First-principles data

Q: What does SOGGA give for CdF<sub>6</sub>SrZn (P312, #149)?
A: The static dielectric constant is 8.

When unstrained BaZrO3 (cubic perovskite, Pm-3m) is measured, the static permittivity is 43.
Task: estimate the r2SCAN meta-GGA result for cubic BaZrO3 (Pm-3m) (-2% uniaxial strain along [001]).
Answer: static dielectric constant 61

Q: What does r2SCAN meta-GGA give for zircon-type ScVO4 (I41/amd)?
A: The static dielectric constant is 18.

Q: What does DFT (PBEsol) give for Ag<sub>4</sub>S<sub>3</sub>TeTi (Cm, #8)?
A: The static dielectric constant is 11.

Task: estimate the r2SCAN meta-GGA result for AgAl<sub>2</sub>LiTe<sub>4</sub> (I-4, #82).
Answer: static dielectric constant 9

Task: estimate the r2SCAN meta-GGA result for CdMgSSe<sub>4</sub>TeZn<sub>4</sub> (P1, #1).
Answer: static dielectric constant 9

Task: estimate the DFT (PBEsol) result for Ac<sub>4</sub>Cl<sub>4</sub>SSe<sub>3</sub> (P-43m, #215).
Answer: static dielectric constant 13

In experiments on LuNbO4 (C2/c), the static permittivity is 17.4 (ceramic, microwave frequency (GHz)).
Q: What does r2SCAN meta-GGA give for LuNbO<sub>4</sub> (lutetium niobate) (Cmcm, #63)?
A: The static dielectric constant is 10.

Q: What does r2SCAN meta-GGA give for AlKRbF5 (Pmmm, #47) (shear strain of +1.5% between the [010] and [100] directions)?
A: The static dielectric constant is 5.

Q: What does DFT (PBEsol) give for AsBeCs (C2/m, #12)?
A: The static dielectric constant is 10.

Task: estimate the r2SCAN meta-GGA result for Cl<sub>4</sub>Fr<sub>2</sub>INa<sub>3</sub> (Cm, #8).
Answer: static dielectric constant 7

Q: What does DFT (PBEsol) give for Ga<sub>2</sub>MgSe<sub>3</sub>Te (P1, #1) (-0.75% [010] uniaxial strain)?
A: The static dielectric constant is 10.

Task: estimate the r2SCAN meta-GGA result for Cs3RbN6Br2 (P4) (on the lattice of Cs3RbN6I2).
Answer: static dielectric constant 9

Q: What does r2SCAN meta-GGA give for CsRbAuBi (Ama2) (on the lattice of CsKAuBi) (remark: doubtful)?
A: The static dielectric constant is 12.

Q: What does DFT (PBEsol) give for BeSeTe<sub>4</sub>Zn<sub>4</sub> (Imm2, #44)?
A: The static dielectric constant is 11.

Task: estimate the r2SCAN meta-GGA result for Sr2TaNbO7 (Cm) (-4.5% biaxial strain in the (001) plane, other dimensions held).
Answer: static dielectric constant 9

Task: estimate the r2SCAN+D3(BJ)-ATM result for Na7BiO6 (R3).
Answer: static dielectric constant 8

Task: estimate the DFT (PBEsol) result for ZnSiN2 (R-3m).
Answer: static dielectric constant 42

Task: estimate the r2SCAN meta-GGA result for GaN<sub>4</sub>Sc<sub>2</sub>Y (R3m, #160) (in the unit cell of Sc<sub>2</sub>InGaN<sub>4</sub>).
Answer: static dielectric constant 41

Q: What does DFT (PBEsol) give for AsCaCdH (P6<sub>3</sub>mc, #186) (+1% [11-20] uniaxial strain) (remark: doubtful)?
A: The static dielectric constant is 17.

As measured, unstrained ZnS (phase not stated) has a static permittivity of 8.6 (at 94 GHz).
Task: estimate the r2SCAN meta-GGA result for ZnS (zinc sulphide) (P6<sub>3</sub>mc, #186) ((0001) in-plane biaxial strain of +1%).
Answer: static dielectric constant 9

Task: estimate the DFT (PBEsol) result for CaCl<sub>6</sub>Cs<sub>2</sub>Ge (Fm-3m, #225).
Answer: static dielectric constant 14

Q: What does DFT (PBEsol) give for GaSbO<sub>4</sub> (gallium antimonate) (C2/m, #12)?
A: The static dielectric constant is 13.

Task: estimate the DFT (PBEsol) result for AgGa<sub>2</sub>LiS<sub>4</sub> (I-42m, #121).
Answer: static dielectric constant 9

Q: What does r2SCAN meta-GGA give for CdMgTe<sub>4</sub>Zn<sub>2</sub> (R3m, #160)?
A: The static dielectric constant is 10.

Task: estimate the r2SCAN meta-GGA result for CdCs<sub>2</sub>GeS<sub>4</sub> (I-4, #82).
Answer: static dielectric constant 10

Q: What does r2SCAN meta-GGA give for Sr2ScBiO6 (R-3)?
A: The static dielectric constant is 34.

Task: estimate the r2SCAN meta-GGA result for AuNaSe<sub>2</sub>Sn (P2/c, #13).
Answer: static dielectric constant 20

Task: estimate the DFT (PBEsol) result for As<sub>2</sub>Cs<sub>2</sub>K<sub>2</sub>Zn (R-3m, #166) (remark: doubtful).
Answer: static dielectric constant 9

Task: estimate the r2SCAN meta-GGA result for In<sub>2</sub>N<sub>4</sub>ScY (C2/m, #12).
Answer: static dielectric constant 47

Q: What does DFT (PBEsol) give for K6Au2SeS3 (R3)?
A: The static dielectric constant is 7.

Task: estimate the DFT (PBEsol) result for GaHKSb (R3m, #160) (remark: doubtful).
Answer: static dielectric constant 12